{"compound": "Rb2RuCl4F2", "space_group": "C2/m, #12", "method": "r2SCAN+rVV10", "shear modulus [GPa]": 8.8, "Young's modulus [GPa]": 22.3, "Poisson ratio": 0.27, "density [g/cm³]": 3.43, "hydrostatic bulk modulus [GPa]": 15.8, "universal anisotropy index": 0.39}
{"compound": "C2H5Li2NO6S", "space_group": "Pna21, #33", "method": "HSE06", "calculated least direct gap [eV]": 7.36, "calculated band gap with spin-orbit coupling [eV]": 7.32}
{"compound": "CoNbTe2", "space_group": "P21/c, #14", "method": "r2SCAN+rVV10", "shear modulus [GPa]": 19.0, "Young's modulus [GPa]": 49.7, "Poisson ratio": 0.30, "density [g/cm³]": 7.42, "hydrostatic bulk modulus [GPa]": 35.3, "universal anisotropy index": 6.8}
{"compound": "Ca4AuBi", "space_group": "P21/m, #11", "method": "HSE06", "calculated band gap with spin-orbit coupling [eV]": 0.00}